Simulation summary

the formation of 2 carbon adatoms from surface-bound C2 on the rhodium (111) face was studied in rev-vdW-DF2 (remark: this method missed its lab check), where its energy barrier for the surface reaction from the adsorbed initial state equals 1.01 eV. Within DFT (LDA), Zn-Si co-doped wurtzite GaN with 16.7% Zn and 16.7% Si on the cation sites (σ = 0, single SQS configuration, Ga32Zn8Si8N48) (remark: not checked against measurements) is found to have a clamped static relative permittivity perpendicular to the c axis of 10.15 and an εzz (static, z ∥ c) at constant strain of 11.10.